DFT results

compound, symmetry, theory, result
W3MoTe2Se6, "P-6m2, hexagonal", r2SCAN+rVV10, Te 5p orbital occupancy per atom 4.1; normalized first moment of the occupied Te 5p projected density of states about the VBM -3.34 eV; Se 4p orbital occupancy per atom 4.2; normalized first moment of the occupied Se 4p projected density of states about the VBM -3.95 eV
RbAcS2, R-3m, r2SCAN+rVV10 shifted to the HSE06 gap, photon energy hν at the 1 per micron onset of direct absorption 3.87 eV; theoretical excess of the optical onset over the energy gap 0.12 eV; photon energy hν at the 10 per micron onset of direct absorption 4.03 eV; direct absorption coefficient at 589 nm 0.00 per μm; ideal solar cell efficiency for a 0.5 μm thick absorber with direct absorption only 0.1 %